formula & symmetry & functional & remark & ΔH_mix relative to CsSnI3 (Pm-3m) and CsSnBr3 (Pm-3m) [meV atom⁻¹] \\
\hline
CsSnI2Br perovskite & No. 123 & rSCAN & doubtful: the cell and its end members may not have kept one structure & 3.054 \\
CsSnIBr2 & P4/mmm & PET-OMat-S (machine-learned potential) & doubtful: the cell and its end members may not have kept one structure & 4.536 \\